Task: estimate the DFT (PBE) result for B2 Co2 Fe1 Sc1 [Cmmm, orthorhombic].
Answer: site magnetic moment (max.) 1.02 μB, magnetisation μ0M 0.23 T, magnitude of the spin polarisation P at the Fermi energy 47 % and E(lowest non-FM order) − E(FM) 8 meV per magnetic atom

Q: What does r2SCAN meta-GGA give for Os3 Re1 Th2 [Amm2, orthorhombic]?
A: The calculated band gap is 0.0 eV.

Q: What does r2SCAN+U give for Mn1 Nb1 O6 Ta1 [P42nm, tetragonal]?
A: The min(donor d weight at VB edge, acceptor d weight at CB edge) is 52 %.

Task: estimate the HSE06 hybrid DFT result for Li6O(O2)2 [P31m].
Answer: calculated band gap 4.5 eV

Q: What does DFT (PBE) give for Ir1 Np1 Os1 [Imma, orthorhombic]?
A: The average volume per atom is 18 Å³/atom.

Q: What does r2SCAN meta-GGA give for Cu3 Mn1 S2 Se2 [Cmm2, orthorhombic]?
A: The enthalpy of formation is -0.4 eV/atom.

Task: estimate the r2SCAN+rVV10 result for Li1 Mn2 P2 Rb1 [P4/nmm, tetragonal].
Answer: density 3.65 g/cm³, energy above the convex hull of competing phases 4 meV/atom and cohesive energy 3.45 eV/atom

Task: estimate the r2SCAN meta-GGA result for Cu1 Fe2 Na1 S4 [P21/m, monoclinic].
Answer: enthalpy of formation -0.7 eV/atom

Task: estimate the r2SCAN+U result for Cu4 Mn3 O8 [I4/mmm, tetragonal].
Answer: density 4.71 g/cm³, energy above the convex hull of competing phases 120 meV/atom and N(EF) 0.03 per eV per atom

Q: What does DFT (PBE) give for Ce1 Cu2 P2 [I4/mmm, tetragonal]?
A: The density is 6.78 g/cm³, the energy above the convex hull of competing phases is 37 meV/atom, the cohesive energy is 4.42 eV/atom and the N(EF) is 0.61 per eV per atom.

Q: What does r2SCAN+U+rVV10 give for Na2Mn3Cl8 [R-3m]?
A: The calculated band gap is 4.1 eV.

Task: estimate the r2SCAN+U result for Fe1 O1 [Cmcm, orthorhombic].
Answer: enthalpy of formation -1.4 eV/atom
When Fe1 O1 (Fm-3m) is measured, the formation enthalpy is -272 kJ/mol.

Task: estimate the r2SCAN meta-GGA result for Ba1 Mn2 O5 Y1 [P4/mmm, tetragonal].
Answer: enthalpy of formation -2.8 eV/atom

Task: estimate the r2SCAN meta-GGA result for Ruddlesden-Popper SrGd2Al2O7.
Answer: density 6.96 g/cm³, energy above the convex hull of competing phases -16 meV/atom and cohesive energy 6.59 eV/atom

Q: What does r2SCAN meta-GGA give for Cl6 K2 Mn1 [Fm-3m, cubic]?
A: The calculated smallest direct gap is 1.43 eV.

Task: estimate the DFT (PBE) result for KBaBe4As4 [P4/mmm].
Answer: density 4.27 g/cm³, energy above the convex hull of competing phases -35 meV/atom, cohesive energy 3.42 eV/atom and N(EF) 0.22 per eV per atom

Q: What does r2SCAN meta-GGA give for Ca1 F6 Sn1 [Fm-3m, cubic]?
A: The calculated band gap is 6.7 eV.

Task: estimate the HSE06 hybrid DFT result for Bi2 Br1 Gd1 O4 [P4/mmm, tetragonal].
Answer: net magnetic moment μ 0.0 Bohr magnetons per atom

Q: What does r2SCAN+U give for Cr2 O6 U1 [P-31m, trigonal]?
A: The density is 7.25 g/cm³ and the energy above the convex hull of competing phases is -18 meV/atom.
In the lab, Cr2 O6 U1 (phase not stated) shows a density of 7.31 g/cm³ (calculated from X-ray cell, powder X-ray diffraction).

Q: What does r2SCAN meta-GGA give for Fe1 Os1 Sc4 Tl2 [P4/mmm, tetragonal]?
A: The average volume per atom is 20 Å³/atom.

Q: What does r2SCAN+U give for B2 Co1 O4 [Imm2, orthorhombic]?
A: The enthalpy of formation is -2.3 eV/atom.

Task: estimate the DFT (PBE) result for Cu1 S2 Sc1 [P3m1, trigonal].
Answer: bulk modulus 85 GPa

Task: estimate the r2SCAN meta-GGA result for In3 S5 [C2, monoclinic].
Answer: density 4.12 g/cm³, energy above the convex hull of competing phases 79 meV/atom and cohesive energy 3.39 eV/atom

Q: What does r2SCAN meta-GGA give for CsNiF4 [Pbam] (remark: the magnetic order is undecided)?
A: The net magnetic moment μ is 0.2 Bohr magnetons per atom.